Simulation summary

barium hexafluorosilicate [Fm-3m], (110) surface plane, film 15.1 angstroms in thickness by r²SCAN → surface energy 0.52 J/m2
PtCu2, (001) slab, about 11 Å thick, with iron in place of the outermost copper by PBEsol → electronic density of states near the Fermi level (within about 0.2 eV) 0.683 states/eV per atom, spin polarisation of the electronic states near the Fermi level -46.00 %, largest atomic spin magnetic moment 3.285 Bohr magnetons
CaNbVO6 [Cm] by HSE06 (remark: doubtful: the cell and its end members may not have kept one structure) → mixing energy relative to CaV2O6 and CaNb2O6 in the C2/m structure 34.18 meV atom⁻¹
Y4HfN5 [I4/m] by TPSS → calculated Eg 0.00 eV